gaseous InMe3(OH2), name: aquatrimethylindium by ωB97X-D3(BJ) -> largest C–In–O bond angle 99 °